DFT results

| crystal | symmetry | method | result |
|---|---|---|---|
| YGe3 | Cmcm | rev-vdW-DF2 | cell volume per atom 21.3 Å³/atom |
| ScPtCd | #107 | TM | formation energy from the elements -0.73 eV/atom |